1. Al₂BiLaO₆ (P4₂/mcm): RPBE (remark: doubtful: it includes the strain energy of another functional's geometry) energy relative to the ordered I4̄2m structure 2.425 meV atom⁻¹